DFT results

| crystal | case | method | remark | binding energy (positive if bound) relative to 2 separate atoms of interstitial H 5.0 Å into the amorphous SiO2 (Fermi level at mid-gap of amorphous InGaZnO4) [eV] |
|---|---|---|---|---|
| V_O–2H complex near the a-SiO2/a-InGaZnO4 interface in model 2 | within non-crystalline SiO2, 1.8 Å from interface no. 2 | r2SCAN | one site in one model; the passivant doesn't stay bonded at the defect; binding against interstitial H probably comes from the glass's unlike sites, not an attraction; its depth differs with its charge; not checked against measurements | 0.46 |